Simulation summary

We ran r²SCAN + T-matrix and Boltzmann transport on a Ga-on-C substitution in 4H-SiC (4H polytype, hexagonal (h) C site, charge +1, 2 unpaired electrons, no free-carrier scattering, 1e20 defects/cm³) (remark: this method missed its lab check on dopants that give free carriers; the defect's scattering is probably a little low; leaves out scattering by the defect's spin or reorientation) and found that its mean phonon-defect scattering rate from the force-constant change alone (2 THz) is 1.1 ns⁻¹, its mean phonon-defect scattering rate from the force-constant change alone (3 THz) is 6.8 ns⁻¹, its mean phonon-defect scattering rate from the force-constant change alone (4 THz) is 31 ns⁻¹, its mean phonon-defect scattering rate from the force-constant change alone (6 THz) is 260 ns⁻¹, its mean phonon-defect scattering rate from the force-constant change alone (8 THz) is 250 ns⁻¹ and its mean phonon-defect scattering rate from the force-constant change alone (12 THz) is 130 ns⁻¹. When a Mo-on-Al substitution in wurtzite AlN (P63mc) (charge +3, no free-carrier scattering, 1e20 defects/cm³) is calculated with HSE06 (partly with r²SCAN force constants) + T-matrix and Boltzmann transport (remark: the same calculation in r2SCAN missed its lab check on dopants that give free carriers; the defect's scattering is probably a little low; from a small supercell, whose images affect the defect strongly), the mean phonon-defect scattering rate from the force-constant change alone (2 THz) is 0.42 ns⁻¹, the mean phonon-defect scattering rate from the force-constant change alone (3 THz) is 2.1 ns⁻¹, the mean phonon-defect scattering rate from the force-constant change alone (4 THz) is 6.2 ns⁻¹, the mean phonon-defect scattering rate from the force-constant change alone (6 THz) is 32 ns⁻¹, the mean phonon-defect scattering rate from the force-constant change alone (8 THz) is 110 ns⁻¹ and the mean phonon-defect scattering rate from the force-constant change alone (12 THz) is 160 ns⁻¹. When a N interstitial defect in zinc blende GaAs (F-43m) (charge -1, no free-carrier scattering, 1e20 defects/cm³) is calculated with r²SCAN + T-matrix and Boltzmann transport (remark: this method missed its lab check on dopants that give free carriers; the defect's scattering is probably a little low; rough, as an atom is too loosely held to be harmonic), the mean phonon-defect scattering rate from the force-constant change alone (0.5 THz) is 0.34 ns⁻¹, the mean phonon-defect scattering rate from the force-constant change alone (1 THz) is 17 ns⁻¹, the mean phonon-defect scattering rate from the force-constant change alone (1.5 THz) is 140 ns⁻¹, the mean phonon-defect scattering rate from the force-constant change alone (2 THz) is 70 ns⁻¹, the mean phonon-defect scattering rate from the force-constant change alone (3 THz) is 51 ns⁻¹ and the mean phonon-defect scattering rate from the force-constant change alone (4 THz) is 10 ns⁻¹. When a substitutional Ce dopant in cubic C (Fd-3m) (charge +2, no free-carrier scattering, 1e20 defects/cm³) is calculated with r²SCAN + T-matrix and Boltzmann transport (remark: this method missed its lab check on dopants that give free carriers), the mean phonon-defect scattering rate from the force-constant change alone (4 THz) is 0.38 ns⁻¹, the mean phonon-defect scattering rate from the force-constant change alone (6 THz) is 2.0 ns⁻¹, the mean phonon-defect scattering rate from the force-constant change alone (8 THz) is 7.0 ns⁻¹, the mean phonon-defect scattering rate from the force-constant change alone (12 THz) is 59 ns⁻¹, the mean phonon-defect scattering rate from the force-constant change alone (16 THz) is 210 ns⁻¹ and the mean phonon-defect scattering rate from the force-constant change alone (24 THz) is 150 ns⁻¹.